Simulation summary

Q: What does r2SCAN+U shifted to the HSE06 gap give for La₂ScTiO₆ [#14]?
A: The computed energy difference ΔE (absorption onset minus band gap) is 0.24 eV, the direct absorption edge (α = 10 μm⁻¹) is 3.35 eV, the direct contribution to the absorption coefficient at 589 nm is 0.00 per μm and the photovoltaic efficiency limit of a 0.5 μm film from direct optical transitions is 12.6 %.